Computed values

Zr₄B₃C in No. 221 was studied in r2SCAN-L, where its density of states within about 0.2 eV of the Fermi energy equals 0.501 states/eV per atom. the calcium niobium boride CaNbB₄ in No. 191 was studied in r2SCAN, where its E_f equals -0.59 eV atom⁻¹. the indium thallium bromide InTlBr₆ in No. 148 was studied in LDA, where its volume per atom equals 27.7 Å³/atom. Within CHGNet 0.3.0 (machine-learned potential), Co9ZnGa2 in P4/mmm (-1.5% biaxial strain in the (001) plane) is found to have an E_strain of 2.007 meV per atom and an average in-plane stress (tensile positive) of -1.904 GPa.